DFT results

ωB97X-D3(BJ) predicts that the gas-phase ligand-exchange reaction RhF6 + Al(C2H5)3 → Rh(C2H5)F5 + Al(C2H5)2F has a length of the reacting Rh–F bond in the first reactant of 1.81 angstrom, a Rh–F Mayer bond order in the first reactant (reacting bond) of 0.90, a Hirshfeld charge q_Rh in reactant 1 of 1.05 e, a d(Al–C) of the reacting bond in the second reactant of 1.96 angstrom, an Al–C Mayer bond order in the second reactant (reacting bond) of 1.03 and a q_Hirshfeld(Al) in reactant 2 of 0.57 e.
ωB97X-D3(BJ) predicts that the first-order saddle point on the gas-phase protolysis pathway from Rh(NH2)2F4 + NH3 to Rh(NH2)3F3 + HF (S = 3/2) has a d(Rh–F) of the breaking bond of 2.92 angstrom, a Mayer bond order of the breaking Rh–F bond of 0.10, a d(H–N) of the breaking bond of 1.60 angstrom, a Mayer bond order of the breaking H–N bond of 0.16, a d(Rh–N) of the forming bond of 2.81 angstrom and a Mayer bond order of the developing rhodium–nitrogen bond of 0.11.